Calculated properties

At the HSE06+D3(BJ) level, monoclinic Nb1 S6 Ti1 V1 (Cm, monoclinic) (-2.25% strain applied along the [010] axis) shows a magnetic moment per atom of 0.2 μB/atom.